Simulation summary

## Ba2Zn4In3Ga in P-4m2
r²SCAN results
shear modulus: 22.5 GPa
Young's modulus: 58.3 GPa
Poisson ratio: 0.29
density: 6.38 g/cm³
hydrostatic bulk modulus: 47.0 GPa
universal anisotropy index: 0.17

## Y2CoRuGa in Imm2
r²SCAN results
shear modulus: 31.2 GPa
Young's modulus: 84.4 GPa
Poisson ratio: 0.35
density: 6.95 g/cm³
hydrostatic bulk modulus: 92.4 GPa
universal anisotropy index: 0.74

## ordered Mg0.5Cd0.5S in Pmn21
r²SCAN results
shear modulus: 19.7 GPa
Young's modulus: 52.6 GPa
Poisson ratio: 0.34
density: 3.79 g/cm³
hydrostatic bulk modulus: 52.9 GPa
universal anisotropy index: 1.9

## ZrTi2Al4 in I4/mmm
r²SCAN results
shear modulus: 80.5 GPa
Young's modulus: 197 GPa
Poisson ratio: 0.22
density: 4.07 g/cm³
hydrostatic bulk modulus: 117 GPa
universal anisotropy index: 0.37